{"formula": "BiHfSrKO6", "sg": "F-43m", "case": "+1.5% biaxial strain in the (111) plane", "xc": "DFT (PBE)", "remark": "doubtful", "hole effective mass m_h* harmonically averaged over directions [m0]": 1.429}
{"formula": "ordered SnTe0.5Se0.5", "sg": "Pmc21", "case": "on the lattice of Ge2TeSe", "xc": "rev-vdW-DF2", "mean nearest-neighbor separation [Å]": 2.818, "average distance from the Sn site to its 3 nearest neighbors [Å]": 2.873}
{"formula": "Ga3In2B3N8", "sg": "Pm", "xc": "DFT (PBEsol)", "volume per atom [A^3/atom]": 10}
{"formula": "CrTi2N3", "sg": "C2/m", "case": "+3% shear strain between [010] and [001]", "xc": "DFT (PBEsol)", "magnetization M [μB/atom]": 0.2}